Calculated properties

Compound	Symmetry	System	Theory	Remark	Result
alpha-quartz silicon dioxide	-	Cu–C defect pair (Cu_{i}–C_{Si}), spin-1/2 center with charge +2 and roughly C1 symmetry	HSE06 hybrid DFT	-	total spin population on the C atoms 0.00 electrons; total spin population on the Cu atoms 0.75 electrons; total spin population on the O atoms 0.25 electrons; total spin population on the Si atoms 0.00 electrons
4H-SiC	P63mc	interstitial Si, 4H polytype, charge -1, spin 1/2, about C1 symmetry	DD-PBE0 on HSE06 geometries	this charge is never the stable one	total spin population on the C atoms 0.34 electrons; total spin population on the Si atoms 0.66 electrons
diamond cubic elemental silicon	-	C–C defect pair (C_{i}–C_{Si}), 0 charge state, S = 1, approximate D2d symmetry	DD-PBE0 on HSE06 geometries	-	total spin population on the C atoms 1.13 electrons; total spin population on the Si atoms 0.86 electrons